Computed values

reaction Ni(tmeda)Cl2(g) + 10/3 SiH2I2(g) → NiSi(s) + tmeda(g) + 5/3 SiI4(g) + 2/3 SiHCl3(g) + 3 H2(g), tmeda: tetramethylethylenediamine; r2SCAN+rVV10//rev-vdW-DF2 (remark: this method missed its lab check, putting depositions too far uphill); electronic contribution to the reaction energy: -1.34 eV; reaction free energy at 200 °C with each gas at 1 bar: -2.48 eV; reaction free energy at 300 °C with each gas at 1 bar: -2.67 eV; reaction free energy at 400 °C with each gas at 1 bar: -2.88 eV
reaction 2 Ni(iPr-dad)2(g) + 3/2 [AlCl3]2(g) → Ni2Al3(s) + 8 CH3CCH(g) + 8 HCN(g) + 15/2 H2(g) + 9 HCl(g), iPr-dad: 1,4-diisopropyl-1,4-diazabutadiene; r2SCAN+rVV10//rev-vdW-DF2 (remark: this method missed its lab check, putting depositions too far uphill); electronic contribution to the reaction energy: 43.77 eV; reaction free energy at 200 °C with each gas at 1 bar: 18.33 eV; reaction free energy at 300 °C with each gas at 1 bar: 13.86 eV; reaction free energy at 400 °C with each gas at 1 bar: 9.39 eV
WBr5(g) + 5/2 CH3CH(CH3)OH(g) → W(s) + 5/2 CH3C(CH3)O(g) + 5 HBr(g); optB88-vdW//rev-vdW-DF2 (remark: this method missed its lab check, putting depositions too far uphill); electronic contribution to the reaction energy: 3.03 eV; reaction free energy at 200 °C with each gas at 1 bar: -0.44 eV; reaction free energy at 300 °C with each gas at 1 bar: -1.03 eV; reaction free energy at 400 °C with each gas at 1 bar: -1.61 eV